DFT results

Task: estimate the DFT-r2SCAN result for Ca(O2)2 (space group C2/m).
Answer: formation energy per atom -1.18 eV per atom

Q: What does DFT-r2SCAN give for LuB2C2 (space group Pbam, No. 55)?
A: The formation energy per atom is -0.51 eV per atom.

Q: What does r²SCAN+U give for Co2F7 (space group P-1)?
A: The formation energy per atom is -1.83 eV per atom.

Q: What does DFT-PBE give for TiMo8Pt (space group P4mm)?
A: The formation energy per atom is -0.11 eV per atom.

Task: estimate the PBE+U result for LiMnFe4O8 (space group C2/m).
Answer: formation energy per atom -1.79 eV per atom

Q: What does DFT-r2SCAN give for LaHo3S6 (space group P21/m, No. 11)?
A: The formation energy per atom is -2.46 eV per atom.

Q: What does DFT-r2SCAN give for half-Heusler TiRhSb?
A: The formation energy per atom is -0.94 eV per atom.

Task: estimate the DFT-r2SCAN result for LiYbSn (space group P-6m2) (no spin).
Answer: formation energy per atom -0.61 eV per atom

Task: estimate the r²SCAN+U result for AgFe2OF5 (space group Imm2, No. 44).
Answer: formation energy per atom -2.12 eV per atom

Q: What does PBE+U give for LiNi2MnO4 (space group P1, No. 1)?
A: The formation energy per atom is -1.64 eV per atom.

Q: What does DFT-PBE give for LiBF4 (space group P3121, No. 152)?
A: The formation energy per atom is -2.97 eV per atom.
In the lab, it shows a formation enthalpy of -1838.4 kJ/mol (298 K).

Task: estimate the DFT-r2SCAN result for LuCoGe2 (space group Cmcm).
Answer: formation energy per atom -0.51 eV per atom